First-principles data

Q: What does sX-LDA give for 1T-TaSe2 (P-3m1) (+2% uniaxial strain along [1-100])?
A: The density of states within about 0.2 eV of the Fermi energy is 0.454 states/eV per atom, the average band velocity magnitude at E_F is 6.053 10⁵ m/s, the strain energy is 3.768 meV per atom and the applied uniaxial stress (σ > 0 for tension) is 2.973 GPa.

Task: estimate the WC result for Ru2CuAl3 (Cmmm).
Answer: density of states within about 0.2 eV of the Fermi energy 0.320 states/eV per atom

Q: What does DFT (r2SCAN) give for tetragonal CuCaBa (I4mm, no. 107)?
A: The density of states within about 0.2 eV of the Fermi energy is 0.956 states/eV per atom, the average band velocity magnitude at E_F is 3.585 10⁵ m/s, the ħω_p (directional average) is 3.601 eV, the basal-plane Drude plasma energy ħω_p is 3.643 eV, the free-carrier plasma energy in the c direction is 3.515 eV and the mean ρ_0 × λ over crystal directions is 17.73 10⁻¹⁶ Ω m².

Task: estimate the hybrid DFT (HSE06) result for tetragonal AlCuRu (I4mm, no. 107).
Answer: density of states within about 0.2 eV of the Fermi energy 0.600 states/eV per atom and average band velocity magnitude at E_F 4.102 10⁵ m/s

Task: estimate the hybrid DFT (HSE06) result for orthorhombic hafnium monoboride (Cmcm, no. 63) (in the unit cell of NbB).
Answer: density of states within about 0.2 eV of the Fermi energy 0.360 states/eV per atom and average band velocity magnitude at E_F 5.887 10⁵ m/s

Task: estimate the SCAN result for LaPd4Zn (Cmmm) (-3% biaxial strain in the (100) plane).
Answer: density of states within about 0.2 eV of the Fermi energy 0.336 states/eV per atom

Q: What does DFT (LDA) give for tetragonal manganese monotelluride (P42/mnm, no. 136) (remark: not the ground state)?
A: The density of states within about 0.2 eV of the Fermi energy is 0.427 states/eV per atom, the spin polarization around the Fermi energy is -59.05 % and the max. atomic spin moment m_s is 4.240 Bohr magnetons.
Experimentally, MnTe (NiAs type, P63/mmc) has an ordered moment of 5 μB (for Mn).

Q: What does r²SCAN+D3(BJ) give for VO2At (Cmcm)?
A: The density of states within about 0.2 eV of the Fermi energy is 0.263 states/eV per atom, the spin polarization around the Fermi energy is 53.60 % and the max. atomic spin moment m_s is 0.858 Bohr magnetons.

Q: What does N12-SX give for tetragonal Al5IrLa (P4/mmm, no. 123)?
A: The density of states within about 0.2 eV of the Fermi energy is 0.185 states/eV per atom.

Task: estimate the DFT (LDA) result for Ag3GeS4 (I-42m).
Answer: density of states within about 0.2 eV of the Fermi energy 0.644 states/eV per atom

Q: What does DFT (PBEsol) give for orthorhombic PbGe5Si2 (Pmm2, no. 25)?
A: The density of states within about 0.2 eV of the Fermi energy is 0.041 states/eV per atom, the isotropic shear modulus μ (Hill approximation) is 41.35 GPa, the E_Hill is 102.0 GPa, the Poisson's ratio (Hill) is 0.234, the polycrystalline P-wave velocity is 4.677 km/s and the transverse acoustic velocity v_T in polycrystalline form is 2.757 km/s.

Q: What does SCAN+rVV10 give for orthorhombic V4C3 (Cmmm, no. 65)?
A: The density of states within about 0.2 eV of the Fermi energy is 0.565 states/eV per atom.

Task: estimate the SCAN result for trigonal In4N2PBi (P3m1, no. 156).
Answer: density of states within about 0.2 eV of the Fermi energy 0.242 states/eV per atom

Q: What does rVV10 give for HfZrSe2Te2 (P-3m1) (-1% biaxial strain in the (0001) plane)?
A: The density of states within about 0.2 eV of the Fermi energy is 0.276 states/eV per atom, the strain energy is 1.928 meV per atom and the average in-plane normal stress (+ tensile, − compressive) is -0.999 GPa.

Q: What does SCAN+rVV10 give for tetragonal W3Nb2Zr (P4/mmm, no. 123) (in the unit cell of MoNb2W3)?
A: The density of states within about 0.2 eV of the Fermi energy is 0.870 states/eV per atom.

Q: What does optB88-vdW give for orthorhombic GaPt2CaSr (Imm2, no. 44)?
A: The density of states within about 0.2 eV of the Fermi energy is 0.400 states/eV per atom.

Task: estimate the OFR2 result for CaNiGe (P4/nmm).
Answer: density of states within about 0.2 eV of the Fermi energy 0.709 states/eV per atom

Q: What does r²SCAN+rVV10 give for trigonal VMoCr2N4 (P3m1, no. 156) (+2.4% biaxial strain parallel to (0001))?
A: The density of states within about 0.2 eV of the Fermi energy is 0.544 states/eV per atom, the strain energy is 21.44 meV per atom and the average in-plane normal stress (+ tensile, − compressive) is 15.91 GPa.

Task: estimate the optB86b-vdW result for rhombohedral Al4BSb5 (R3m, no. 160).
Answer: density of states within about 0.2 eV of the Fermi energy 0.036 states/eV per atom

Q: What does DFT (r2SCAN) give for tetragonal NiMoHf2 (P4/mmm, no. 123) (in the unit cell of Hf2MoPd)?
A: The density of states within about 0.2 eV of the Fermi energy is 0.843 states/eV per atom and the average band velocity magnitude at E_F is 3.779 10⁵ m/s.

Q: What does optB88-vdW give for Ba2As (I4/mmm) (-1.5% biaxial strain in the (100) plane)?
A: The density of states within about 0.2 eV of the Fermi energy is 0.604 states/eV per atom.

Task: estimate the AM05 result for cubic GaCoMn2 (F-43m, no. 216).
Answer: density of states within about 0.2 eV of the Fermi energy 1.375 states/eV per atom, average band velocity magnitude at E_F 1.730 10⁵ m/s, spin polarization around the Fermi energy -38.65 % and max. atomic spin moment m_s 2.850 Bohr magnetons

Task: estimate the DFT (PBEsol) result for orthorhombic Pt5Ti (Cmmm, no. 65).
Answer: density of states within about 0.2 eV of the Fermi energy 0.811 states/eV per atom

Task: estimate the DFT (LDA) result for V4C2SSe (P-6m2) (on the lattice of Ti4C2SSe).
Answer: density of states within about 0.2 eV of the Fermi energy 0.762 states/eV per atom

Q: What does DFT (r2SCAN) give for Sc4SSe5 (C2/m)?
A: The density of states within about 0.2 eV of the Fermi energy is 0.061 states/eV per atom.

Q: What does vdW-DF3-opt2 give for tetragonal Pt4ScY3 (P4/mmm, no. 123) (remark: doubtful)?
A: The density of states within about 0.2 eV of the Fermi energy is 0.518 states/eV per atom.

Q: What does r²SCAN+SOC give for orthorhombic molybdenum(VI) sulfide (Imma, no. 74) (+2% biaxial strain parallel to (001))?
A: The density of states within about 0.2 eV of the Fermi energy is 0.631 states/eV per atom, the strain energy is 8.798 meV per atom and the average in-plane normal stress (+ tensile, − compressive) is 3.727 GPa.

Task: estimate the DFT (r2SCAN) result for VNi8 (I4/mmm).
Answer: density of states within about 0.2 eV of the Fermi energy 0.944 states/eV per atom, spin polarization around the Fermi energy -60.63 % and max. atomic spin moment m_s 0.491 Bohr magnetons

Task: estimate the DFT (r2SCAN) result for CuAl2-type NiTa2 (+3% biaxial strain parallel to (001)).
Answer: density of states within about 0.2 eV of the Fermi energy 0.865 states/eV per atom, strain energy 36.83 meV per atom and average in-plane normal stress (+ tensile, − compressive) 12.01 GPa

Task: estimate the SG4 result for cubic ordered Mg0.5Cd0.5Cu (Fm-3m, no. 225).
Answer: density of states within about 0.2 eV of the Fermi energy 0.275 states/eV per atom and average band velocity magnitude at E_F 12.26 10⁵ m/s

Q: What does WC give for orthorhombic zirconium monogermanide (Cmcm, no. 63)?
A: The density of states within about 0.2 eV of the Fermi energy is 0.357 states/eV per atom and the average band velocity magnitude at E_F is 4.163 10⁵ m/s.

Task: estimate the AM05 result for orthorhombic AlZn2LiLa (Imm2, no. 44).
Answer: density of states within about 0.2 eV of the Fermi energy 0.800 states/eV per atom